Simulation summary

Zn6S5Se (space group P3m1) was studied in PBE+D3(BJ), where its reciprocal of the direction-averaged inverse hole effective mass equals 0.411 m_e.